{"formula": "reaction CuCl* + H* → Cu* + HCl* on Al/Cu-terminated η2-CuAl(001) (axes b < c < a)", "xc": "optB88-vdW//rev-vdW-DF2", "remark": "this method puts whole depositions too far uphill", "energy change of the surface reaction, each species adsorbed on its own [eV]": 1.96}
{"formula": "F-terminated α-Al2O3(0001) (15.3 F/nm²)", "case": "ligand transfer F* + SiH2Cl2 → Cl* + SiH2FCl, which hands Cl to a top Al atom (originally bonded to 3 O and 3 F), cell area 1.37 nm²", "xc": "rev-vdW-DF2//r2SCAN+rVV10", "remark": "not checked against measurements; a surface atom is also pulled from its site; the product has a lower form", "reaction energy at infinite separation of both reactants and products [eV]": 2.08, "E_des of the gaseous product [eV]": 0.49}
{"formula": "the reaction cyclo[C(CH2CH3)(SiI)CHCHCHCH]* → cyclo[C(CH2CH3)(Si)CHCHCHCH]* + I* on Ni/Si-terminated NiSi(010) (axes b < a < c)", "xc": "rev-vdW-DF2", "remark": "not checked against measurements", "energy change of the surface reaction, each species adsorbed on its own [eV]": -0.12}
{"formula": "CH3CO(a) → CH3(a) + CO(a) on the iridium (100) surface", "xc": "optB88-vdW//rev-vdW-DF2", "remark": "not checked against measurements", "energy change of the surface reaction, each species adsorbed on its own [eV]": -0.42}
{"formula": "reaction cyclo[C(CH3)(SiCl3)CHCHCHCH]* → cyclo[C(CH3)(SiCl2)CHCHCHCH]* + Cl* on Si-terminated ZrSi2(021) (axes c < a < b)", "xc": "RPBE//rev-vdW-DF2", "remark": "not checked against measurements", "energy change of the surface reaction, each species adsorbed on its own [eV]": -0.69}
{"formula": "reaction H2* → 2 H* on Al-terminated D023-ZrAl3(110)", "xc": "RPBE//rev-vdW-DF2", "remark": "not checked against measurements", "energy change of the surface reaction, each species adsorbed on its own [eV]": -0.38}
{"formula": "otherwise H-terminated Si(001)-(2×1)", "case": "reaction SbCl3(g) → SbCl2* + Cl* (dissociative adsorption) at neighbouring atoms of two dimers in one row (bare Si and bare Si), surface supercell of 2.36 nm²", "xc": "HSE06-D3(BJ)//r2SCAN+rVV10", "remark": "not checked against measurements", "reaction energy relative to the separated reactants [eV]": -3.30}
{"formula": "the reaction acac* → CH3C(O)CHC(CH2)O* + H* on Al/Cu-terminated θ-CuAl2(101)", "case": "acac: acetylacetonate", "xc": "rev-vdW-DF2", "remark": "not checked against measurements", "energy change of the surface reaction, each species adsorbed on its own [eV]": 0.11}
{"formula": "the reaction CHCHCC* → CCHCC* + H* on Al/Ru-terminated RuAl(110)", "xc": "r2SCAN+rVV10//rev-vdW-DF2", "remark": "not checked against measurements; the slab's lower magnetic state isn't used", "energy change of the surface reaction, each species adsorbed on its own [eV]": -0.01}
{"formula": "a-SiO2 slab with a surface OH concentration of 4.1 per nm²", "case": "reaction O-H* + O-Zr(OH)3* → (O)2Zr(OH)2* + H2O (condensation; following O-H* + ZrCl4 → O-ZrCl3* + HCl and then O-ZrCl3* + H2O → O-ZrCl2(OH)* + HCl and then O-ZrCl2(OH)* + H2O → O-ZrCl(OH)2* + HCl and then O-ZrCl(OH)2* + H2O → O-Zr(OH)3* + HCl; the grafted Zr is bonded to one O and one OH of the surface), simulation cell of area 1.45 nm²", "xc": "HSE06-D3(BJ)//r2SCAN+rVV10", "remark": "not checked against measurements; may be largely strain; one patch of a glass that a learned potential made", "reaction energy to the separated products [eV]": 0.46, "reaction energy to the adsorbed products, before desorption [eV]": 0.03, "gaseous product desorption energy [eV]": 0.43}
{"formula": "dissociation of adsorbed HCOOH into adsorbed HCOO and H on C2H5-precovered Ru(0001) (4.9 C2H5 per nm²)", "case": "A = 1.02 nm²", "xc": "RPBE//rev-vdW-DF2", "remark": "not checked against measurements; the layer has a lower arrangement that the search missed; the search may have missed a lower arrangement of the layer", "energy change of the surface reaction, each species adsorbed on its own [eV]": -1.08}
{"formula": "Ge(100)-2×1 with the dangling bond of every dimer atom saturated by one H", "case": "etch step F2(g) → 2 F (together on a further Ge), with the surface's Ge-Ge parted (the first reaction of F2 near the Ge-Ge dimer bond of (*Ge)2(*GeH)GeF), in-plane cell area of 1.28 nm²", "xc": "rev-vdW-DF2//r2SCAN+rVV10", "remark": "not checked against measurements", "reaction energy from separated reactants to product [eV]": -4.23}
{"formula": "reaction Mo(N(CH3)2)2N* → Mo(N(CH3)2)2* + N* on Mo/N-terminated β-Mo2N(001)", "xc": "rev-vdW-DF2", "remark": "this method puts whole depositions too far uphill", "energy change of the surface reaction, each species adsorbed on its own [eV]": 0.22}
{"formula": "breakup of surface-bound CH3I into an adsorbed CH3 fragment and one iodine adatom on the scandium/silicon-terminated (010) face of ScSi (c the shortest axis, b the longest)", "xc": "RPBE//rev-vdW-DF2", "remark": "not checked against measurements", "energy change of the surface reaction, each species adsorbed on its own [eV]": -2.29}
{"formula": "amorphous Si3N4 substrate covered with NH2 at 4.3 per nm² and NH at 4.3 per nm²", "case": "etch step (*N)2SiF2 + HF(g) → (*N)SiF3 + *NH (HF breaking the Si-N back bond, with a neighbouring group of the surface as the proton's relay; once the site has reacted with 1 HF), at the silicon atom that originally has 1.59 and 1.61 Å Si-F bonds and 1.73 and 1.75 Å Si-N bonds, losing the 1.73 Å bond, 1.16 nm² per cell", "xc": "r2SCAN+rVV10", "remark": "not checked against measurements; one patch of a glass that a learned potential made; one site of one small amorphous model; other bonds change too; the surface is metastable, as it has a lower form", "reaction energy from separated reactants to product at the most favorable site found [eV]": -1.43}
{"formula": "organosilicate glass (SiCOH) with CH2 as a quarter of its bridges (modelled as Si32C16O48H32)", "case": "reaction Si-O + H2S → Si-SH + H-O of one molecule with one Si-O bond, at one 1.62 Å bond picked as typical, with the attacked Si bonded to 4 O, and the leaving O to 2 Si at an angle of 136° to the bond", "xc": "rev-vdW-DF2 on r2SCAN+rVV10 geometries", "remark": "the same calculation in r2SCAN+rVV10 missed its lab check on reaction energies; the glass is a bond-switching model", "reaction energy relative to the gas-phase molecule and the pristine glass (negative = exothermic) [eV]": 1.25}
{"formula": "reaction AlH(N(CH3)2)2* → AlH(N(CH3)2)* + N(CH3)2* on Al-terminated NiAl(100)", "xc": "rev-vdW-DF2", "remark": "this method puts whole depositions too far uphill", "energy change of the surface reaction, each species adsorbed on its own [eV]": 0.04}
{"formula": "F-terminated m-HfO2(-111) (18.3 F nm⁻²)", "case": "ligand transfer F* + TiCl4 → Cl* + TiFCl3, which hands Cl to a top Hf atom (originally bonded to 5 F and 3 O; already with 1 Cl in place of as many F), cell area 1.31 nm²", "xc": "HSE06-D3(BJ)//r2SCAN+rVV10", "remark": "not checked against measurements; the ligand ends on another atom; the starting surface has a lower form; the surface is metastable, as it has a lower form", "energy change from the most tightly bound state found to the separated products [eV]": 1.35}
{"formula": "MgF2 surface with (110) orientation", "case": "ligand transfer F* + SiCl2(CH3)2 → Cl* + SiFCl(CH3)2, which hands Cl to a top Mg atom (originally bonded to 5 F), cell area 1.58 nm²", "xc": "HSE06-D3(BJ)//r2SCAN+rVV10", "remark": "not checked against measurements; the ligand ends on another atom", "energy change from the most tightly bound state found to the separated products [eV]": 1.41}
{"formula": "bare W(110)", "case": "reaction Cl* + AlMe2* → AlMe2Cl (ligand's removal by a reducing agent's fragment; following AlMe2Cl → AlMe2* + Cl*; the grafted Al is bonded to four W of the surface), 1.13 nm² cell", "xc": "RPBE//r2SCAN+rVV10", "remark": "not checked against measurements; the starting surface has a lower form", "reaction energy to the separated products [eV]": 1.24, "reaction energy to the adsorbed products, before desorption [eV]": 0.34, "product desorption energy [eV]": 0.90}
{"formula": "CCO(ads) → CO(ads) + C(ads) on Rh(100)", "xc": "rev-vdW-DF2", "remark": "not checked against measurements", "energy change of the surface reaction, each species adsorbed on its own [eV]": -1.09}
{"formula": "CO2* → CO* + O* on Si/Ti-terminated Ti5Si3(0001)", "xc": "RPBE//rev-vdW-DF2", "remark": "not checked against measurements; the program warned about an electronic state; an adsorbed atom has sunk below the surface", "energy change of the surface reaction, each species adsorbed on its own [eV]": -2.23}
{"formula": "the reaction Si2H6* → 2 SiH3* on Si-terminated IrSi(011) (axes b < a < c) precovered with 7.6 Si per nm²", "case": "1.57 nm² cell", "xc": "optB88-vdW//rev-vdW-DF2", "remark": "not checked against measurements", "energy change of the surface reaction, each species adsorbed on its own [eV]": -1.06}
{"formula": "the reaction Hf(NH)Br4* → HfBr4* + NH* on Hf/N-terminated HfN(100)", "xc": "optB88-vdW//rev-vdW-DF2", "remark": "this method puts whole depositions too far uphill", "energy change of the surface reaction, each species adsorbed on its own [eV]": 0.91}
{"formula": "SiH2Cl2* → SiH2Cl* + Cl* on the Si-terminated Mo3Si(110) surface with 3.0 CO/nm² preadsorbed", "case": "A = 1.35 nm²", "xc": "optB88-vdW//rev-vdW-DF2", "remark": "not checked against measurements; an adsorbed state may be short-lived; it may split as it lands", "energy change of the surface reaction, each species adsorbed on its own [eV]": -0.10}
{"formula": "uncovered Pt(111) surface", "case": "reaction F* + SiF3* → SiF4 (ligand's removal by a reducing agent's fragment; following SiF4 → SiF3* + F*; the grafted Si is bonded to one Pt of the surface), surface supercell of 1.07 nm²", "xc": "r2SCAN+rVV10", "remark": "not checked against measurements; its electronic state is in doubt", "reaction energy to the separated products [eV]": -0.61, "reaction energy to the adsorbed products, before desorption [eV]": 0.03}
{"formula": "amorphous SiOCN containing 11 atomic percent hydrogen (modeled as Si40O40N18C10H14)", "case": "reaction Si-O + CH3OH → Si-OCH3 + H-O of one molecule with one Si-O bond, site-averaged over 3 representative bonds", "xc": "r2SCAN on r2SCAN+rVV10 geometries", "remark": "the same calculation in r2SCAN+rVV10 missed its lab check on reaction energies; the glass is a bond-switching model; at some sites the attacked bond doesn't fully break", "reaction energy relative to the gas-phase molecule and the pristine glass (negative = exothermic) [eV]": 1.87}
{"formula": "clean Ge(001)-(2×1)", "case": "reaction Pb (adatom) + Ge (top layer) → Pb (top layer) + Ge (adatom) (an adatom's exchange into the top layer), surface supercell of 2.56 nm²", "xc": "rev-vdW-DF2//r2SCAN+rVV10", "remark": "not checked against measurements", "reaction energy (negative = exothermic) [eV]": 0.21}
{"formula": "*CH3C(CH)CH3 → *CH3C(C)CH3 + *H on Mo5Si3(110) (Si-terminated)", "xc": "RPBE//rev-vdW-DF2", "remark": "not checked against measurements", "energy change of the surface reaction, each species adsorbed on its own [eV]": -0.21}
{"formula": "fluorinated bixbyite In2O3(111), F areal density 3.4 × 10¹⁴ cm⁻²", "case": "ligand transfer F* + GaCl3 → Cl* + GaFCl2, which hands Cl to a top In atom (originally bonded to 3 O and 3 F), cell area 1.78 nm²", "xc": "RPBE//r2SCAN+rVV10", "remark": "not checked against measurements", "reaction energy at infinite separation of both reactants and products [eV]": 0.15, "energy of the adsorbed products relative to the separated reactants, before desorption [eV]": -0.74, "E_des of the gaseous product [eV]": 0.88}
{"formula": "H-terminated InN(0001) apart from the reaction site", "case": "reaction AlCH3(g) + NH2* → NH(AlH(CH3))* (insertion in a surface bond) at a surface In atom, three-quarters of the surface atoms H-terminated, an adjacent In among them, A = 1.30 nm² per cell", "xc": "HSE06-D3(BJ)//r2SCAN+rVV10", "remark": "not checked against measurements; the surface rearranged as it relaxed", "reaction energy relative to the separated reactants [eV]": -3.02}
{"formula": "Si3H8* → SiH3SiH2SiH2* + H* on the Si-terminated TaSi2(10-12) surface with 3.9 N(CH3)2/nm² preadsorbed", "case": "A = 1.53 nm²", "xc": "rev-vdW-DF2", "remark": "not checked against measurements; an adsorbed state may be short-lived; it may split as it lands; the surface itself rearranges; the layer rearranges into a higher form than its reference, and a lower one may exist", "energy change of the surface reaction, each species adsorbed on its own [eV]": -0.38}